{"formula": "CoK4O8P2", "sg": "C2/m, No. 12", "xc": "r²SCAN+U", "formation energy [eV per atom]": -2.4}